DFT results

Substitutional Ga on the Pt site (Ga_{Pt}) in Pt-Zn compound PtZn7 in Fm-3m, cubic (sublattice concentration 1/4) was studied in DFT (r2SCAN), where its energy of substitution equals 2.02 eV. Within DFT-LDA, substitutional Cu on the Ru site (Cu_{Ru}) in SrRu2SiP in I4mm, tetragonal (sublattice concentration 1/10) (remark: doubtful: it includes the strain energy of another functional's geometry) is found to have an energy of substitution of 1.07 eV. Substitutional Ti on the Sc site (Ti_{Sc}) in Sc-Zr-Ru-In compound ScZrRuIn in P4mm, tetragonal (sublattice concentration 1/8) was studied in MACE-MPA-0 (machine-learned potential), where its energy of substitution equals 0.50 eV. Substitutional Au on the Rh site (Au_{Rh}) in W-Mo-Ir-Rh compound WMoIrRh in Pmmm, orthorhombic (sublattice concentration 1/8) was studied in hybrid DFT (HSE06) (remark: doubtful: it includes the strain energy of another functional's geometry), where its energy of substitution equals 1.62 eV.